Q: What does rev-vdW-DF2 give for CH3OH* on O-precovered Rh(111), 11.9 O nm⁻² (A = 1.01 nm²)?
A: The shortest O-Rh distance (adsorbate O, surface Rh) is 2.22 angstrom, the longest carbon-hydrogen bond length in the adsorbate is 1.10 angstrom, the C-O bond length of the adsorbed species is 1.45 angstrom and the O-H bond length of the adsorbed species is 0.98 angstrom.